DFT-r2SCAN gives ZnAl2SeS3 [P1] (remark: signs depend on the cell's orientation) an electronic contribution to the Pockels coefficient r41 of 1.35 pm/V, an electronic contribution to the Pockels coefficient r52 of 1.36 pm/V, an electronic contribution to the Pockels coefficient r63 of 1.35 pm/V, an electronic contribution to the Pockels coefficient r51 of -0.19 pm/V, an electronic contribution to the Pockels coefficient r53 of 0.20 pm/V and an electronic contribution to the Pockels coefficient r11 of 0.15 pm/V.
DFT-r2SCAN predicts that ordered Ba1.5Sr0.5Si [Pmc2_1, orthorhombic] has an average LO phonon energy of 22 meV.
DFT-r2SCAN predicts that YScV2O8 [I-4m2, tetragonal] has a square root of the per-axis mean-square displacement (MSD) of Y at 298 K of 0.072 Å, a square root of the per-axis mean-square displacement (MSD) of Sc at 298 K of 0.084 Å, a square root of the per-axis mean-square displacement (MSD) of V at 298 K of 0.072 Å and a square root of the per-axis mean-square displacement (MSD) of O at 298 K of 0.102 Å.
r2SCAN+rVV10 predicts that C8H20Cu3N2O14P4 [P-1, triclinic] has a vibrational Helmholtz energy A_vib at 50 K of 191 meV per atom, a vibrational Helmholtz energy A_vib at 100 K of 190 meV per atom, a vibrational Helmholtz energy A_vib at 200 K of 185 meV per atom, a vibrational Helmholtz energy A_vib at 298 K of 176 meV per atom, a vibrational Helmholtz energy A_vib at 600 K of 126 meV per atom and a vibrational Helmholtz energy A_vib at 1000 K of 22 meV per atom.